DFT results

formula  system  theory  remark  length of the Cl–Si bond [Å]  bond length between adsorbate Cl and surface Cu [Å]  height relative to the topmost heavy atom of the surface before adsorption [Å]
Cu2O(111) (clean surface)  Cl atom (bonded to Si, and to Cu of the surface) of intact adsorbed SiMe3Cl, coverage = 0.81/nm2  r2SCAN+rVV10  another termination may be more stable; the surface is metastable, as it has a lower form; includes a rearrangement of the slab; at best metastable, as a reacted form is lower  2.16  2.21  1.6